formula & space group & method & remark & highest phonon wavenumber at q = 0 (without LO–TO splitting) [1/cm] \\
\hline
PtNbHfS$_6$ & P3m1 & r²SCAN+rVV10 & without LO-TO splitting & 377 \\